DFT results

At the LDA level, InSn5 [#22] (biaxially strained by -1% in the (001) plane) shows a DOS within ~0.2 eV of EF of 0.510 states/eV per atom.